Computed values

crystal  symmetry  system  theory  remark  result
Ga₃F₈  C2/m  -  r2SCAN meta-GGA  -  volume 14 Å³ per atom
MoY₆LaSi₈O₂₈  P1  -  r2SCAN meta-GGA  the magnetic order is undecided  largest atomic moment 1.73 μB; magnetisation 0.06 T; lead of parallel spins over the best other order 0.0 meV per magnetic atom
Tb3BiO6  Ia-3  -  HSE06 hybrid DFT  4f moments left out  net moment 0.0 μB per atom
sodium sulphate (Na₂SO₄)  Fddd  -  r²SCAN+rVV10  -  net moment 0.0 μB per atom
Al₆Ga₂Ru₇Li₂Na₂  P4/nmm  -  r²SCAN+rVV10  -  energy of formation -0.5 eV per atom
full-Heusler CrCo₂Ge(110) surface  -  slab: large  r2SCAN meta-GGA  -  adsorption energy of N by r2SCAN -1.75 eV; adsorption energy of O by r2SCAN -1.30 eV; adsorption energy of N less that of O by r2SCAN -0.45 eV
V2WRe4Al  I4/mmm  -  r2SCAN meta-GGA  -  net moment 0.0 μB per atom
Pt₇OsRu₈VSc₁₅(201) surface  Cm  -  r2SCAN meta-GGA  -  surface energy 2.0 J/m²
Mn₂Si(001) surface  P4/nmm  slab: large  r2SCAN meta-GGA  -  adsorption energy of H by r2SCAN -0.60 eV; adsorption energy of Cl by r2SCAN -1.59 eV; adsorption energy of H less that of Cl by r2SCAN 0.99 eV
Pd4InAl  Pmn21  (110) surface  r²SCAN+rVV10  -  work function 4.5 eV
Na₇O₄H  Cmc2₁  -  r²SCAN+rVV10  -  net moment 0.0 μB per atom
Pt₆CsTe₂  Fmmm  -  r²SCAN+rVV10  -  net moment 0.0 μB per atom
Sn₄Mg₅CaK₂Sb₆O₃₀(0001) surface  P3  -  r²SCAN+rVV10  -  semilocal ionisation energy 3.76 eV; semilocal electron affinity 0.48 eV
PbAl₃Au₂  P3̄m1  -  r2SCAN meta-GGA  -  bulk modulus 68 GPa
HfTa2C3  Immm  neutral Hf vacancy  r²SCAN with the RPA's correction  -  energy of a vacancy of the least electronegative element with the RPA's correction 5.79 eV
Al₄YCsCTe₆  F4̄3m  -  r²SCAN+rVV10  -  density 4.75 g/cm³; cohesive energy 4.01 eV/atom